{"compound": "layered hexagonal (held flat) GaN with O on 6.25% of the anion sites and compensating vacancies on 2.08% of the cation sites", "system": "stress-free, Ga47N45O3 cell", "method": "DFT-PBEsol", "remark": "not checked against measurements", "E − Ewz [meV per formula unit]": 429.2}
{"compound": "He + Cl system (two neutral atoms in free space)", "system": "lowest electronic state found, spin-unrestricted", "method": "scalar-relativistic r2SCAN", "net unpaired electron count at an internuclear distance of 1.2 Å": 1, "net unpaired electron count at an internuclear distance of 1.3 Å": 1, "net unpaired electron count at an internuclear distance of 1.4 Å": 1, "net unpaired electron count at an internuclear distance of 1.5 Å": 1, "net unpaired electron count at an internuclear distance of 1.6 Å": 1, "net unpaired electron count at an internuclear distance of 1.8 Å": 1}
{"compound": "TiN(111)/o-Hf0.5Zr0.5O2/TiN(111) capacitor with 5.6 excess O atoms/nm²", "system": "Ti atom (bonded to 6 N at 2.11 to 2.16 Å; 2.3 Å into the electrode from the electrode's outer plane that the polarization points towards) in a stack", "method": "DFT-r2SCAN", "remark": "one small model of the interface; the oxide has a head-to-head domain wall", "ground-state QTAIM charge of Ti [e]": 1.81}
{"compound": "gas-phase elimination of an atomic bromine anion from SrBr2⁻ to leave SrBr", "method": "ωB97M-V//ωB97X-D3(BJ)", "remark": "not checked against measurements", "energy change on dissociation at 0 K [eV]": 2.16}